DFT results

With r2SCAN+rVV10, we obtain for monoclinic F₂NNb [P2₁/c, #14] a theoretical monolayer Eg,dir − Eg of 0.17 eV, a monolayer ionization potential of 9.13 eV, a vacuum level offset ΔE_vac between the two sides of an isolated layer of 0.00 eV, a theoretical band gap increase from bulk to freestanding monolayer of -0.03 eV and a total magnetic moment per area of an isolated single layer of 0 μB per nm².
Calculations on tetragonal HoOBr (holmium oxybromide) [P4/nmm, #129] (orbitals: Br Ho O) with r2SCAN+rVV10 (remark: 4f levels left out) yield a theoretical monolayer Eg,dir − Eg of 0.00 eV, a monolayer ionization potential of 7.55 eV, a vacuum level offset ΔE_vac between the two sides of an isolated layer of 0.00 eV, a theoretical band gap increase from bulk to freestanding monolayer of 0.40 eV and an area-normalized exfoliation energy of 17.9 meV Å⁻².